[DFT (PBEsol)] RP-phase Sr2HfO4, (001) film at -2% biaxial strain, space group Pbca, the ideal Ruddlesden-Popper cell's axes a ≤ b, single domain at 0 K and fixed strain (remark: not checked against measurements): permittivity between fields of ±1 MV/cm (normal to the film) = 14.5, polarization induced by 1 MV/cm (normal to the film) = 1.19 μC/cm², energy density stored at 1 MV/cm (normal to the film) = 0.60 J/cm³
[HSE06 (partly with r2SCAN force constants) + T-matrix and Boltzmann transport] α-Al2O3 [R-3c], Ir on Al's site, neutral, 1e20 defects/cm³, averaged over directions (remark: the same calculation in r2SCAN missed its lab check): reduction of the lattice thermal conductivity at 300 K = 34 %, added thermal resistivity at 300 K = 14 m K/kW
[ωB97M-V/SMD//B3LYP-D4] third intermediate in the aqueous cleavage of the Si-O bond of SiF3-OB(OH)2 (a cluster model of borosilicate glass) by acid hydrolysis with H3O⁺, 3 further explicit waters, etchant at 1 mol/L, associative path; at this point: adduct: Si-O Wiberg bond order (bond to the leaving group) = 0.40, intrinsic atomic orbital charge on the central Si = 2.00 e, intrinsic atomic orbital charge on the leaving O = -0.72 e
[HSE06 hybrid DFT] zinc-blende SiGe, W-for-Si substitution, an ordered alloy, net spin 2 μB at charge 0 and 1 μB at charge -1 (remark: the same atoms are lower as another defect; the spin is unsure; such barriers missed their lab check, and real ones can be far lower): classical capture barrier from the configuration-coordinate curves (electron capture at charge 0) = 0.00 eV, Marcus capture barrier (electron capture at charge 0) = 0.00 eV
[HISS] silicon, substitutional Ga neighboring a C interstitial, net spin 1 μB at charge 0 and 0 μB at charge -1, in a metastable form at charge -1 (remark: this method missed its lab check): transition level above valence band (0/-1) = 1.34 eV, transition level below conduction band (0/-1) = 0.08 eV
[RPBE] regular C-C bond near the interface of SiO2 with the (0001) and (000-1) faces of 4H-SiC (model 4), 1.1 Å into the 4H-SiC from interface 1, the Si face, (0001), of 4H-SiC against SiO2, total charge 0, reaction: C-C + HCl → C-Cl + H-C (remark: one path at one site in one model; not checked against measurements): energy of the initial state relative to the neutral site alone and HCl in the gas = 1.94 eV, energy of the transition state relative to the neutral site alone and HCl in the gas = 6.30 eV
[DD-RSH-CAM] tetragonal GeSi3 [#115], Sn-for-Ge substitution, an ordered alloy (remark: this method missed its lab check): only stable charge = 0.00 e
[DFT-LDA] polar Pca2₁ ZrO2 with cation-site fractions of 12.5% In and 12.5% Nb, stress-free, one quasi-random Zr24In4Nb4O64 cell, single domain, axis 1 the long one and 3 along the polarization as counted from fluorite (remark: not checked against measurements): piezoelectric constant d33 = -3.6 pm/V, piezoelectric constant d31 = -3.6 pm/V, piezoelectric constant d32 = -2.2 pm/V, piezoelectric constant d15 = -3.4 pm/V, piezoelectric constant d24 = 9.5 pm/V, piezoelectric constant d33,f of a clamped film (along c) = -5.50 pm/V
[ωB97M-V//ωB97X-D3(BJ)] gas-phase dissociation SiPhCl3⁺ → SiPhCl2 + Cl⁺ (remark: not checked against measurements): dissociation energy at 0 K = 8.55 eV
[DFT (PBEsol)] tetragonal InNi2Sc2 [#127], r2SCAN structure: product ρλ of resistivity and mean free path (constant mean free path, along a) = 22.1 ×10⁻¹⁶ Ω m², product ρλ of resistivity and mean free path (constant mean free path, along c) = 11.2 ×10⁻¹⁶ Ω m², product ρλ of resistivity and mean free path (constant mean free path, from the conductivity's mean over directions) = 16.7 ×10⁻¹⁶ Ω m²
[optB88-vdW//r2SCAN+rVV10] amorphous Si3N4 functionalized with fluorine at 4.3 atoms/nm² and NH at 4.3 groups/nm², reaction F* + RuO4 → RuO4F* (bound by one of its O in the place of that F), 1.16 nm² cell (remark: r2SCAN+rVV10 missed its lab check on barriers; a higher saddle may lie on the way; its edge-sharing tetrahedra may be unusually reactive; one patch of a glass that a learned potential made; the slab has a lower form): activation barrier (from the adsorbed state) = 1.39 eV, transition-state energy (relative to the separated reactants) = 0.77 eV
[r2SCAN meta-GGA] zinc blende GaN with Sc on 33.3% of the cation sites, stress-free, one quasi-random Ga32Sc16N48 cell (remark: not checked against measurements): energy relative to the wurtzite phase = 69.0 meV per formula unit
[CCSD(T)//ωB97X-D3(BJ)] metathesis reaction CrO2Cl2 + BH3 → CrH(O)2Cl + BH2Cl in the gas phase (remark: not checked against measurements; its basis overbinds saddles with such heavy atoms, so the barrier is probably too low): transition-state enthalpy at 298 K (relative to the separated reactants, singlet path, step 1 of 2) = -12.5 kJ/mol
[a collision-limit estimate on CCSD(T)//PBE0-D3(BJ) with Lindemann falloff] gas-phase reaction SiH(CH3)3 → SiH(CH3)2 + CH3 (remark: not checked against measurements): log10 of an upper bound on the rate constant in s⁻¹ (300 °C, in 100 Pa of N2) = -15.6
[RPBE//r2SCAN+rVV10] Al0.25Ga0.75N(0001) with H background coverage around the reaction site, reaction CH3* + H* → CH4(g) (recombinative desorption) at two neighbouring top atoms (Ga-CH3 and Ga-H), H on three top atoms in four, 1.04 nm² cell (remark: not checked against measurements; one random arrangement of the alloy): reaction energy (to the separated products) = 1.45 eV, reaction energy (to the adsorbed products, before desorption) = 1.66 eV, desorption energy of the gaseous product = -0.22 eV
[HISS] interstitial H2 in amorphous In-Zn-O (In:Zn = 5:1), Fermi level at the conduction band minimum, against H2 gas (remark: a learned potential made the glass; not checked against measurements): standard deviation over sites beside voids of the formation energy (charge 0, where H2 stays whole) = 0.13 eV
[LAK on r2SCAN geometries] amorphous InGaZnO_x (In/Ga/Zn molar ratio 1/1/4), O atom (bonded to 1 Ga and 3 Zn; 2.93 Å from the defect) at an O vacancy holding one H (charge +1; as H on metal; the missing O was bonded to 1 In and 3 Zn; nearest metals Zn at 1.9 Å, Zn at 1.9 Å, Zn at 1.9 Å, In at 2.4 Å and Zn at 3.4 Å) (remark: such values missed their lab check; a learned potential made the glass): quadrupole coupling C_Q of ¹⁷O = -2.46 MHz
[r2SCAN+rVV10] single Pt atom on S-deficient freestanding monolayer GaS, one S atom removed from the top surface, at its deepest site: Hirshfeld moment of Pt = 0.00 μB, net spin moment = 0 μB
[DFT (PBEsol)] Al4Ca [I4/mmm], randomly placed Ca vacancies, 6.0 per 100 lattice sites, or 30% of the Ca sites (remark: a cell changed shape, which a film might not allow): typical distance from Ca to the nearest Ca = 4.17 Å, typical distance from Ca to the nearest Al = 3.22 Å, typical distance from Al to the nearest Al = 2.58 Å
[harmonic transition-state theory on RPBE//rev-vdW-DF2] CH3CH* → CH3* + CH* on HfSi(210) (Si-term., b < c < a): log10 of the forward rate constant in s⁻¹ (200 °C) = -1.2, log10 of the forward rate constant in s⁻¹ (300 °C) = 1.5, log10 of the forward rate constant in s⁻¹ (400 °C) = 3.4, log10 of the backward rate constant in s⁻¹ (300 °C, per site at unit coverages) = 6.1
[PBEsol + a Boltzmann size-effect model] rhombohedral Ni3Mg2P [#166], averaged over orientations, single crystal with fully diffuse surfaces (remark: not checked against measurements; its bulk resistivity comes from a calculation that missed its lab check): square-wire resistivity at 295 K (5 nm wide) = 46.6 μΩ cm, square-wire resistivity at 295 K (10 nm wide) = 32.6 μΩ cm, square-wire resistivity at 295 K (20 nm wide) = 25.6 μΩ cm, square-wire resistivity at 295 K (50 nm wide) = 21.6 μΩ cm
[scalar-relativistic r2SCAN] an isolated pair of neutral K and Se atoms, lowest electronic state found, classical scattering by the repulsive part of the potential, Se striking K at rest, by laboratory energy (remark: not checked against measurements): nuclear stopping cross section (at 302 eV) = 537 eV Å², nuclear stopping cross section (at 906 eV) = 945 eV Å², nuclear stopping cross section (at 3020 eV) = 1520 eV Å², nuclear stopping cross section (at 9059 eV) = 2230 eV Å²
[LAK on r2SCAN geometries] Si3Ge in the P-4m2 structure with 2.08% substitution of Si by As (7.5×10²⁰ cm⁻³), ordered alloy, periodic array of neutral dopants, site beside 2 Si and 2 Ge, at the undoped r2SCAN lattice, site symmetry mm2, no spin-orbit coupling (remark: the same calculation in HSE06 missed its lab check; another form is close in energy, and other methods may prefer it; the sampled k-points may miss some valleys): optical effective mass (undoped host with as many electrons in jellium) = 0.456 m_e, unscreened plasma energy (undoped host with as many electrons in jellium) = 1.51 eV
[detailed balance with unit sticking on r2SCAN+rVV10//rev-vdW-DF2] SiBr3I on Si-terminated hexagonal MoSi2(10-11) (remark: the same calculation in rev-vdW-DF2 missed its lab check on binding energies): log10 of the desorption rate constant in s⁻¹ (200 °C) = 11.4, log10 of the desorption rate constant in s⁻¹ (300 °C) = 12.3, log10 of the desorption rate constant in s⁻¹ (400 °C) = 13.0